First-principles data

MgZn7O8 (Cm, no. 8) by r2SCAN -> centre of the most intense infrared absorption band 382 cm-1, IIR of the strongest band 2397 km/mol, sum of IR intensities 8034 km/mol, max. polar LO freq. 604 cm-1
AgCd2AlS4 (I-42m, no. 121) by r2SCAN -> centre of the most intense infrared absorption band 429 cm-1, IIR of the strongest band 924 km/mol, sum of IR intensities 2554 km/mol, max. polar LO freq. 459 cm-1
SrCaZnF6 (P-31c) by r2SCAN -> centre of the most intense infrared absorption band 325 cm-1, IIR of the strongest band 1108 km/mol, sum of IR intensities 2095 km/mol, max. polar LO freq. 471 cm-1
tricalcium uranate (P21/c, no. 14) by r2SCAN -> centre of the most intense infrared absorption band 502 cm-1, IIR of the strongest band 1309 km/mol, sum of IR intensities 8063 km/mol, max. polar LO freq. 700 cm-1
arsenic triselenide (Pnma, no. 62) by r2SCAN+rVV10 and r2SCAN -> centre of the most intense infrared absorption band 92 cm-1, IIR of the strongest band 770 km/mol, sum of IR intensities 2332 km/mol, max. polar LO freq. 281 cm-1
RbSm2CuS4 (Cmcm) by r2SCAN -> centre of the most intense infrared absorption band 178 cm-1, IIR of the strongest band 1025 km/mol, sum of IR intensities 3145 km/mol, max. polar LO freq. 326 cm-1
Pt2SnO6 (C2/m, no. 12) by r2SCAN+rVV10 and r2SCAN -> centre of the most intense infrared absorption band 535 cm-1, IIR of the strongest band 1812 km/mol, sum of IR intensities 4633 km/mol, max. polar LO freq. 644 cm-1
NaInSi2O6 (C2/c) by r2SCAN -> centre of the most intense infrared absorption band 935 cm-1, IIR of the strongest band 1272 km/mol, sum of IR intensities 6914 km/mol, max. polar LO freq. 1152 cm-1
WMo2Te2Se4 (P3m1, no. 156) by r2SCAN+rVV10 and r2SCAN -> centre of the most intense infrared absorption band 242 cm-1, IIR of the strongest band 306 km/mol, sum of IR intensities 415 km/mol, max. polar LO freq. 347 cm-1
BaLaAgTe3 (P21/m, no. 11) by r2SCAN+rVV10 and r2SCAN -> centre of the most intense infrared absorption band 115 cm-1, IIR of the strongest band 327 km/mol, sum of IR intensities 963 km/mol, max. polar LO freq. 164 cm-1
Ga2Se5 (I4/m, no. 87) by r2SCAN+rVV10 and r2SCAN -> centre of the most intense infrared absorption band 118 cm-1, IIR of the strongest band 988 km/mol, sum of IR intensities 2447 km/mol, max. polar LO freq. 271 cm-1
BaB2Se6 (Cmce, no. 64) by r2SCAN -> centre of the most intense infrared absorption band 554 cm-1, IIR of the strongest band 667 km/mol, sum of IR intensities 1631 km/mol, max. polar LO freq. 648 cm-1